According to r²SCAN-D4/SMD//B3LYP-D4, the aqueous Si(SiH3)2F-H + NH2O⁻ reaction (Si-H cleavage, Si cluster model) (3 further explicit waters, etchant at 1 mol/L, associative path) (remark: this method missed its lab check) has a Gibbs energy barrier at 25 °C (largest rise from the reactants or any minimum reached first, even off the path) of 64.9 kJ/mol and a log10 of the Eyring rate per bond in s⁻¹ (25 °C, 1 mol/L of etchant) of 1.4.